Simulation summary

Task: estimate the rev-vdW-DF2 result for C* on Ru(0001) with 5.9 pre-adsorbed I* per nm² (in-plane cell area 1.02 nm²).
Answer: nearest surface Ru distance from adsorbate C 1.86 Å